First-principles data

When Na3TlRh2O6 [C2/m] is calculated with r2SCAN, the density-of-states mass of conduction electrons is 0.53 m0, the N$_c$ at 300 K is 9.7e+18 per cm³, the energy difference between the first and second conduction bands is 0.74 eV, the valence-band hole effective mass is 3.7 m0, the valence-band density-of-states effective mass is 6.8 m0 and the effective density of states for holes at T = 300 K is 4.4e+20 per cm³.
When C$_5$H$_8$N$_4$OS [P2$_1$/c] is calculated with r2SCAN+rVV10, the density-of-states mass of conduction electrons is 7.0 m0, the N$_c$ at 300 K is 4.6e+20 per cm³, the energy difference between the first and second conduction bands is 0.00 eV, the valence-band hole effective mass is 9.4 m0, the valence-band density-of-states effective mass is 7.9 m0 and the effective density of states for holes at T = 300 K is 5.6e+20 per cm³.
We ran r2SCAN+rVV10 on K3Bi2PuS6 [C2/m] and found that its density-of-states mass of conduction electrons is 9.4 m0, its N$_c$ at 300 K is 7.3e+20 per cm³, its energy separation to the next conduction band of the same spin is 0.00 eV, its valence-band density-of-states effective mass is 21 m0, its effective density of states for holes at T = 300 K is 2.3e+21 per cm³ and its energy offset ΔE to the next same-spin valence band is 0.20 eV.
We ran r2SCAN+U on CeLa$_3$O$_4$Cl$_4$ [Pmm2] and found that its density-of-states mass of conduction electrons is 1.1 m0, its N$_c$ at 300 K is 2.8e+19 per cm³, its energy separation to the next conduction band of the same spin is 0.18 eV, its separation between the spin-up and spin-down conduction band minima is 0.23 eV, its valence-band hole effective mass is 40 m0 and its valence-band density-of-states effective mass is 11 m0.
When Al$_2$PbO$_5$ [Cmcm] is calculated with r2SCAN, the density-of-states mass of conduction electrons is 0.40 m0, the N$_c$ at 300 K is 6.4e+18 per cm³, the energy difference between the first and second conduction bands is 1.21 eV, the valence-band hole effective mass is 1.8 m0, the valence-band density-of-states effective mass is 7.4 m0 and the effective density of states for holes at T = 300 K is 5.1e+20 per cm³.
We ran r2SCAN+rVV10 on Zn$_4$AsPI$_2$ [I-4] and found that its density-of-states mass of conduction electrons is 0.16 m0, its N$_c$ at 300 K is 1.6e+18 per cm³, its energy difference between the first and second conduction bands is 0.39 eV, its valence-band hole effective mass is 0.59 m0, its valence-band density-of-states effective mass is 1.7 m0 and its effective density of states for holes at T = 300 K is 5.7e+19 per cm³.
We ran r2SCAN on LiAs [P21/c] and found that its density-of-states mass of conduction electrons is 0.98 m0, its N$_c$ at 300 K is 2.4e+19 per cm³, its energy difference between the first and second conduction bands is 0.42 eV, its valence-band hole effective mass is 0.49 m0, its valence-band density-of-states effective mass is 1.3 m0 and its effective density of states for holes at T = 300 K is 3.7e+19 per cm³.
We ran r2SCAN on Pu$_2$AgLi$_3$S$_6$ [C2/m] and found that its density-of-states mass of conduction electrons is 8.7 m0, its N$_c$ at 300 K is 6.5e+20 per cm³, its energy separation to the next conduction band of the same spin is 0.00 eV, its separation between the spin-up and spin-down conduction band minima is 1.37 eV, its valence-band hole effective mass is 1.2 m0 and its valence-band density-of-states effective mass is 1.3 m0.
We ran r2SCAN+rVV10 on Ca6AsP2Br3 [C2/m] and found that its density-of-states mass of conduction electrons is 1.2 m0, its N$_c$ at 300 K is 3.1e+19 per cm³, its energy difference between the first and second conduction bands is 0.54 eV, its valence-band hole effective mass is 2.0 m0, its valence-band density-of-states effective mass is 2.9 m0 and its effective density of states for holes at T = 300 K is 1.2e+20 per cm³.
We ran r2SCAN+rVV10 on LaLi$_2$KSb$_2$ [P-3m1] and found that its density-of-states mass of conduction electrons is 2.3 m0, its N$_c$ at 300 K is 9e+19 per cm³, its energy difference between the first and second conduction bands is 1.06 eV, its valence-band hole effective mass is 0.56 m0, its valence-band density-of-states effective mass is 1.9 m0 and its effective density of states for holes at T = 300 K is 6.7e+19 per cm³.
When TaFeCaO$_5$ [C2/c] is calculated with r2SCAN+U, the density-of-states mass of conduction electrons is 5.4 m0, the N$_c$ at 300 K is 3.2e+20 per cm³, the energy separation to the next conduction band of the same spin is 0.00 eV, the valence-band hole effective mass is 4.1 m0, the valence-band density-of-states effective mass is 7.6 m0 and the effective density of states for holes at T = 300 K is 5.2e+20 per cm³.
We ran r2SCAN+U+rVV10 on CoNaCsBr$_4$ [P2$_1$/m] and found that its density-of-states mass of conduction electrons is 13 m0, its N$_c$ at 300 K is 1.2e+21 per cm³, its energy separation to the next conduction band of the same spin is 0.01 eV, its valence-band hole effective mass is 6.3 m0, its valence-band density-of-states effective mass is 6.2 m0 and its effective density of states for holes at T = 300 K is 3.9e+20 per cm³.
When FrRb5Zn2O5 [Cm] is calculated with r2SCAN, the density-of-states mass of conduction electrons is 0.37 m0, the N$_c$ at 300 K is 5.7e+18 per cm³, the energy difference between the first and second conduction bands is 1.82 eV, the valence-band hole effective mass is 13 m0, the valence-band density-of-states effective mass is 14 m0 and the effective density of states for holes at T = 300 K is 1.4e+21 per cm³.
When Ge2As2O7 [P-1] is calculated with r2SCAN, the density-of-states mass of conduction electrons is 2.4 m0, the N$_c$ at 300 K is 9.3e+19 per cm³, the energy difference between the first and second conduction bands is 0.08 eV, the valence-band hole effective mass is 37 m0, the valence-band density-of-states effective mass is 15 m0 and the effective density of states for holes at T = 300 K is 1.5e+21 per cm³.
We ran r2SCAN+rVV10 on Fr3LaBi2O6 [P-3m1] and found that its density-of-states mass of conduction electrons is 5.4 m0, its N$_c$ at 300 K is 3.2e+20 per cm³, its energy difference between the first and second conduction bands is 0.00 eV, its valence-band hole effective mass is 1.8 m0, its valence-band density-of-states effective mass is 4.2 m0 and its effective density of states for holes at T = 300 K is 2.2e+20 per cm³.
When CrTl$_2$F$_5$ [P4/mmm] is calculated with r2SCAN+U, the density-of-states mass of conduction electrons is 3.0 m0, the N$_c$ at 300 K is 1.3e+20 per cm³, the energy separation to the next conduction band of the same spin is 0.00 eV, the valence-band hole effective mass is 2.9 m0, the valence-band density-of-states effective mass is 2.5 m0 and the effective density of states for holes at T = 300 K is 1e+20 per cm³.